DFT results

Calculations on the aqueous cleavage of the Si-O bond of Si(NH2)(OH)2-OSiH3 (a cluster model of silicon oxynitride) by water (helped by NH3) (3 further explicit waters, etchant at 1 mol/L, associative path) with ωB97M-V/SMD//B3LYP-D4 (remark: this method missed its lab check) yield a ΔG of the reactant complex vs. separated reactants (25 °C) of 22.9 kJ mol⁻¹, a G(TS1) − G(separated reactants) for Si–O bond formation with H transfer at 25 °C of 45.6 kJ mol⁻¹, a free energy of the adduct intermediate relative to the isolated reactants at 25 °C of 15.3 kJ mol⁻¹, a Gibbs free energy change ΔG on going from the separated reactants to the second TS (Si–O scission) at 25 °C of 58.7 kJ mol⁻¹ and a ΔG of the product complex vs. separated reactants (25 °C) of 29.3 kJ mol⁻¹. With LC-ωPBE-D3(BJ)/SMD//B3LYP-D4, we obtain for the aqueous cleavage of the Si-Si bond of SiH(OSiH3)(SiH3)-SiH3 (a cluster model of silicon's native oxide) by F⁻ with NH4⁺ (3 further explicit waters, etchant at 1 mol/L, its parts already together, associative path) (remark: this method missed its lab check) a ΔG of the reactant complex vs. separated reactants (25 °C) of 18.2 kJ mol⁻¹, a ΔG(INT1, adduct) at 25 °C relative to separated reactants of 31.8 kJ mol⁻¹, a ΔG(IM2) relative to isolated reactants (bond cleaved, new group on central atom, T = 25 °C) of 78.2 kJ mol⁻¹, a free energy of the third transition state (2 hydrogen transfers) relative to the isolated reactants at 25 °C of 87.7 kJ mol⁻¹ and a ΔG of the product complex vs. separated reactants (25 °C) of -58.9 kJ mol⁻¹.